Simulation summary

Crystal & Case & Method & Remark & Binding energy (positive if bound) relative to 2 separate atoms of interstitial F 4.5 Å into the amorphous Al2O3 (Fermi level at the VBM of orthorhombic Hf0.5Zr0.5O2) [eV] & Binding energy (positive if bound) relative to 2 separate atoms of interstitial F 4.5 Å into the amorphous Al2O3 (Fermi level at mid-gap of orthorhombic Hf0.5Zr0.5O2) [eV] \\
\hline
V_O carrying 2 extra F atoms near the amorphous Al2O3/orthorhombic Hf0.5Zr0.5O2(100) interface & 0.7 Å into the a-Al2O3 from interface 1 & DFT-r2SCAN & one site in one model; a lower structure may be missing; not checked against measurements & 4.18 & 3.59 \\